Task: estimate the rev-vdW-DF2 result for silver on the tantalum site in tantalum telluride TaTe4 in C2/c (1/6 substitution) (remark: doubtful: it includes the strain energy of another functional's geometry).
Answer: substitutional energy 2.52 eV

Task: estimate the DFT-HSE06 result for tellurium on the sulfur site (next to 2 Hg, 1 Mg and 1 Zn) in magnesium mercury zinc sulfide Mg2Hg2ZnS5 in Cm (1/15 substitution) (remark: doubtful: it includes the strain energy of another functional's geometry).
Answer: substitutional energy 0.68 eV

Task: estimate the SevenNet-l3i5 (machine-learned potential) result for gallium on the tin site (site 2 of 3) in Ca2AgZn3Sn4 intermetallic in C222 (1/12 substitution).
Answer: substitutional energy -0.20 eV

Q: What does DFT-r2SCAN give for phosphorus on the nitrogen site (next to 3 Ta and 3 Ti) in titanium tantalum tungsten nitride Ti2TaW2N5 in P3m1 (1/20 substitution)?
A: The substitutional energy is 3.48 eV.

Task: estimate the DFT-r2SCAN result for antimony on the indium site in zincblende InAs (1/16 substitution) (remark: doubtful).
Answer: substitutional energy 1.99 eV

Q: What does DFT-r2SCAN give for aluminum on the iron site in Fe2PtNi intermetallic in I4/mmm (1/16 substitution) (remark: doubtful)?
A: The substitutional energy is -1.18 eV.

Q: What does DFT-r2SCAN give for tin on the germanium site in α-GeTe (1/27 substitution)?
A: The substitutional energy is -0.35 eV.

Q: What does DFT-r2SCAN give for phosphorus on the tellurium site in nickel telluride NiTe in R3m (1/15 substitution)?
A: The substitutional energy is 0.06 eV.

Q: What does DFT-PBEsol give for bismuth on the selenium site in SrLaAsSe in R3m (1/7 substitution)?
A: The substitutional energy is 3.16 eV.

Task: estimate the DFT-r2SCAN result for oxygen on the nitrogen site in iron cobalt indium nitride FeCo2InN in P4/mmm (1/6 substitution) (remark: doubtful).
Answer: substitutional energy -0.35 eV

Q: What does DFT-HSE06 give for titanium on the niobium site in tantalum niobium tungsten carbide Ta2NbWC3 in R3m (1/4 substitution)?
A: The substitutional energy is -0.79 eV.

Task: estimate the r²SCAN+SOC result for magnesium on the mercury site in cinnabar-type HgTe (1/12 substitution) (remark: doubtful: it includes the strain energy of another functional's geometry).
Answer: substitutional energy -1.36 eV

Task: estimate the DFT (LDA) result for aluminum on the carbon site (site 1 of 3) in Cu2C3S3 in P-1 (1/12 substitution) (remark: doubtful: it includes the strain energy of another functional's geometry).
Answer: substitutional energy 0.22 eV

Task: estimate the rVV10 result for Sb substituting for P (site 1 of 6) in In4Ga3P6As in R3m (1 in 18) (remark: doubtful: it includes the strain energy of another functional's geometry).
Answer: substitutional energy 0.34 eV

Task: estimate the optB88-vdW result for arsenic on the nitrogen site in SrNbNO2 in Ima2 (1/6 substitution) (remark: doubtful: it includes the strain energy of another functional's geometry).
Answer: substitutional energy 3.69 eV

Q: What does DFT-HSE06 give for germanium on the bismuth site (site 1 of 2) in barium bismuth oxide Ba2Bi2O7 in Imma (1/8 substitution)?
A: The substitutional energy is 0.40 eV.

Q: What does DFT-r2SCAN give for aluminum on the titanium site (3-fold site) in Ti2MoC2Si in P6_3mc (1/16 substitution)?
A: The substitutional energy is 2.34 eV.

Q: What does DFT-PBEsol give for chlorine on the polonium site in Fr5CuO2Po in P4/mmm (1/4 substitution)?
A: The substitutional energy is -0.76 eV.

Q: What does rev-vdW-DF2 give for cadmium on the hafnium site in hafnium nickel silicide HfNi2Si2 in I4/mmm (1/5 substitution) (remark: doubtful: it includes the strain energy of another functional's geometry)?
A: The substitutional energy is 3.48 eV.

Task: estimate the PET-OMAD-S (machine-learned potential) result for indium on the gallium site in ScCu9Ga2 intermetallic in R-3m (1/8 substitution).
Answer: substitutional energy 0.00 eV

Q: What does DFT-HSE06 give for gallium on the silicon site in Al2SiO5 in Pnnm (1/4 substitution)?
A: The substitutional energy is 5.84 eV.

Q: What does DFT-r2SCAN give for bismuth on the tellurium site in Pb2CdSeTe2 in P-3m1 (1/8 substitution)?
A: The substitutional energy is 1.77 eV.

Task: estimate the DFT-PBEsol result for antimony on the silicon site (site 2 of 2) in Ti2Si2MoC5 in R3m (1/8 substitution).
Answer: substitutional energy 2.44 eV

Task: estimate the r²SCAN+rVV10 result for lead on the aluminum site in Rh3Al intermetallic in I4/mmm (1/8 substitution).
Answer: substitutional energy 2.32 eV

Task: estimate the DFT-HSE06 result for platinum on the palladium site (12-fold site) in HfPd5Al intermetallic in P4/mmm (1/20 substitution).
Answer: substitutional energy -0.27 eV

Task: estimate the r²SCAN+rVV10 result for silver on the bismuth site in trirutile-type MgBi2O6 (1/8 substitution).
Answer: substitutional energy 5.41 eV

Q: What does DFT-PBEsol give for bismuth on the polonium site in La2PoH4 in R-3m (1/4 substitution)?
A: The substitutional energy is 1.55 eV.

Q: What does PET-OMAD-S (machine-learned potential) give for zinc on the gallium site (site 3 of 4) in Ga4AlPSb4 in R3m (1/12 substitution)?
A: The substitutional energy is 0.44 eV.

Task: estimate the DFT-HSE06 result for strontium on the potassium site in potassium silver copper telluride K2AgCuTe2 in P-6m2 (1/8 substitution) (remark: doubtful: it includes the strain energy of another functional's geometry).
Answer: substitutional energy 0.44 eV

Q: What does r²SCAN+SOC give for gallium on the tantalum site in TaPd intermetallic in P4/nmm (1/16 substitution)?
A: The substitutional energy is -0.16 eV.

Q: What does r²SCAN+D3(BJ)-ATM give for iodine on the sulfur site (site 4 of 4) in tantalum sulfide TaS4 in C2/c (1/32 substitution)?
A: The substitutional energy is 0.28 eV.

Q: What does r²SCAN+D3(BJ)-ATM give for mercury on the zinc site in MgTiZn2 intermetallic in P4/mmm (1/16 substitution)?
A: The substitutional energy is 0.19 eV.